Simulation summary

Hᵢ in Ni₂Si in Pnma, #62 (alternative low-energy configuration, H coordinated to 3 Ni and 2 Si, 1.58 Å from the closest Ni site of the defect-free lattice) was studied in DFT (r2SCAN) (remark: not checked against measurements), where its E − E_ref (no ZPE, ref. = most stable site in r2SCAN, with H adjacent to 5 Ni + 1 Si) equals 0.24 eV.
The Cl(i) defect in PtAl2 in Fm-3m, No. 225 (another low-energy configuration, substitutional Cl on the Al sublattice with the ejected Al left off-lattice, Cl with 4 Pt and 4 Al neighbors and 0.41 Å from the closest Al site of the perfect crystal) was studied in RPBE on rescaled r2SCAN geometries (remark: not checked against measurements; a lower, broken-up form of the interstitial isn't counted), where its ΔE without ZPE vs. the lowest-energy r2SCAN site (Cl next to 3 Pt and 4 Al, host Al off-lattice) equals 0.03 eV.
Within PBEsol on rescaled r2SCAN geometries, interstitial O in Mo3Al in Pm-3n (another low site, O next to 1 Al and 2 Mo, 1.41 Å from the nearest ideal Al site) (remark: not checked against measurements) is found to have an E − E_ref (no ZPE, ref. = most stable site in r2SCAN, with O adjacent to 1 Al + 3 Mo) of 0.14 eV.
Within DFT (r2SCAN), interstitial N in Pd in Fm-3m (another low site, N next to 6 Pd, 1.96 Å from the nearest ideal Pd site) (remark: not checked against measurements; run without spin, though r2SCAN would give the crystal moments) is found to have a ZPE-uncorrected site energy measured from the r2SCAN-preferred nitrogen site (4-fold coordinated by palladium) of 0.02 eV.
Clᵢ in AlNi₃ in Pm3̄m, #221 (another low site, Cl next to 6 Ni, host Ni displaced off the lattice sites, 1.21 Å from the nearest ideal Ni site) was studied in RPBE on rescaled r2SCAN geometries (remark: not checked against measurements; run without spin, though r2SCAN would give the crystal moments; the small cell strains the interstitial, raising its energy), where its ZPE-uncorrected site energy measured from the r2SCAN-preferred chlorine site (6-fold coordinated by nickel) equals 0.00 eV.
Within DFT (r2SCAN), interstitial H in W2C in P-31m (another low site, H next to 6 W and 2 C, 2.10 Å from the nearest ideal W site) (remark: not checked against measurements) is found to have an E − E_ref (no ZPE, ref. = most stable site in r2SCAN, with H adjacent to 6 W + 2 C) of 0.07 eV.
Within r2SCAN+rVV10 on rescaled r2SCAN geometries, Bᵢ in Al₃Ti in I4/mmm, #139 (other low-energy B site, coordination shell 4 Al + 2 Ti, distance to nearest ideal Ti position 1.91 Å) (remark: not checked against measurements) is found to have an E − E_ref (no ZPE, ref. = most stable site in r2SCAN, with B adjacent to 5 Al + 1 Ti) of 0.05 eV.
Within PBEsol on rescaled r2SCAN geometries, Cᵢ in CoSi in P2₁3, #198 (other low-energy C site, coordination shell 3 Co + 3 Si, distance to nearest ideal Si position 1.77 Å) (remark: not checked against measurements) is found to have an E − E_ref (no ZPE, ref. = most stable site in r2SCAN, with C adjacent to 2 Si + 3 Co) of -0.14 eV.
Within r2SCAN+rVV10 on rescaled r2SCAN geometries, interstitial H in Ag in Fm-3m (another low site, H next to 4 Ag, 1.78 Å from the nearest ideal Ag site) (remark: not checked against measurements) is found to have a ZPE-uncorrected site energy measured from the r2SCAN-preferred hydrogen site (6-fold coordinated by silver) of 0.08 eV.
Within PBEsol on rescaled r2SCAN geometries, Oᵢ in TiSi₂ in Fddd, #70 (another low-energy configuration, O with 2 neighboring Si, 1.26 Å from the closest Si site of the perfect crystal) (remark: not checked against measurements) is found to have an E − E_ref (no ZPE, ref. = most stable site in r2SCAN, with O adjacent to 2 Si + 1 Ti) of 0.09 eV.
Hᵢ in Al₂Cu in I4/mcm, #140 (another low-energy configuration, H with 2 neighboring Al, 1.40 Å from the closest Al site of the perfect crystal) was studied in r2SCAN+rVV10 on rescaled r2SCAN geometries (remark: not checked against measurements), where its ZPE-uncorrected site energy measured from the r2SCAN-preferred hydrogen site (2-fold coordinated by aluminum) equals 0.00 eV.
Within PBEsol on rescaled r2SCAN geometries, Fᵢ in Cu in Fm3̄m, #225 (another low-energy configuration, F with 4 neighboring Cu, 1.55 Å from the closest Cu site of the perfect crystal) (remark: not checked against measurements) is found to have a ZPE-uncorrected site energy measured from the r2SCAN-preferred fluorine site (6-fold coordinated by copper) of 0.00 eV.
Brᵢ in Mo in Im3̄m, #229 (another low-energy configuration, Br with 8 neighboring Mo, 1.76 Å from the closest Mo site of the perfect crystal) was studied in r2SCAN+rVV10 on rescaled r2SCAN geometries (remark: not checked against measurements; the small cell strains the interstitial, raising its energy), where its relative energy (above r2SCAN's most stable site, which has Br next to 5 Mo, host Mo displaced off the lattice sites; without zero-point energy) equals 0.04 eV.
Within DFT (r2SCAN), interstitial N in IrAl in Pm-3m (another low site, N next to 4 Al and 2 Ir, 1.50 Å from the nearest ideal Ir site) (remark: not checked against measurements; the real crystal is probably full of vacancies, unlike this ideal one) is found to have an E − E_ref (no ZPE, ref. = most stable site in r2SCAN, with N adjacent to 4 Al + 2 Ir) of 0.01 eV.
Within DFT (r2SCAN), interstitial He in Ir in Fm-3m (another low site, He next to 3 Ir, 1.62 Å from the nearest ideal Ir site) (remark: not checked against measurements) is found to have a ZPE-uncorrected site energy measured from the r2SCAN-preferred helium site (4-fold coordinated by iridium) of 0.03 eV.
Interstitial C in NiAl in Pm-3m (another low site, C next to 2 Al and 4 Ni, 1.43 Å from the nearest ideal Al site) was studied in DFT (r2SCAN) (remark: not checked against measurements), where its E − E_ref (no ZPE, ref. = most stable site in r2SCAN, with C adjacent to 2 Ni + 4 Al) equals 0.02 eV.
Interstitial Cl in AuAl2 in Fm-3m (another low site, Cl next to 2 Al and 2 Au, host Al displaced off the lattice sites, 1.67 Å from the nearest ideal Al site) was studied in PBEsol on rescaled r2SCAN geometries (remark: not checked against measurements), where its ΔE without ZPE vs. the lowest-energy r2SCAN site (Cl next to 4 Al and 1 Au, host Au off-lattice) equals 0.09 eV.
Within PBEsol on rescaled r2SCAN geometries, Cᵢ in TaN in P6̄m2, #187 (another low-energy site, C takes the site of one N and kicks it out, C with 6 Ta neighbors and 0.03 Å from the nearest ideal N site, host N off-lattice) (remark: not checked against measurements) is found to have a relative energy (above r2SCAN's most stable site, which has C next to 1 N, host N displaced off the lattice sites; without zero-point energy) of -0.03 eV.
Hᵢ in AlTi₂N in P6₃/mmc, #194 (alternative low-energy configuration, H coordinated to 3 Al and 2 Ti, 1.72 Å from the closest Al site of the defect-free lattice) was studied in PBEsol on rescaled r2SCAN geometries (remark: not checked against measurements), where its E − E_ref (no ZPE, ref. = most stable site in r2SCAN, with H adjacent to 1 Al + 3 Ti) equals 0.16 eV.